r2SCAN+rVV10 run on tetragonal Rh₈Ni [I4/mmm, tetragonal] finished: D(E) averaged from about 0.2 eV below to about 0.2 eV above EF = 1.483 states/eV per atom
r²SCAN run on monoclinic MoWSb₃ [Cm, monoclinic] finished: heat of formation = 0.15 eV per atom
BEEF-vdW run on orthorhombic Bi₃InS₆ [Cmc2₁, orthorhombic], neutral Bi on the In site (Bi_In), supercell size: 40 atoms, reference: pure elements (remark: doubtful: it includes the strain energy of another functional's geometry) finished: formation enthalpy = 1.19 eV
r2SCAN-L run on monoclinic Zn₃Si₂GeP₆ [C2, monoclinic] finished: me* = 0.23 m0
HSE03 run on tetragonal MnRh₅In₄ [P4/mmm, tetragonal], (110)-oriented surface, 8.9 Å thin film (remark: doubtful: it includes the strain energy of another functional's geometry) finished: surface energy σ = 1.44 J m⁻²
HSE06 run on rhombohedral Sc₂Pd₄ZnIn [R-3m, rhombohedral] (remark: doubtful: it includes the strain energy of another functional's geometry) finished: heat of formation = -0.98 eV per atom
r2SCAN+D3(BJ) run on tetragonal SrAgZnSi₂ [I-4m2, tetragonal], (100)-oriented surface, 8.5 Å thin film finished: D(E) averaged from about 0.2 eV below to about 0.2 eV above EF = 0.348 states/eV per atom
HSE03+SOC run on tetragonal La₃ZnIn₂ [P4/mmm, tetragonal], (110)-oriented surface, 10.6 Å thin film (remark: doubtful: it includes the strain energy of another functional's geometry) finished: surface energy σ = 0.80 J m⁻²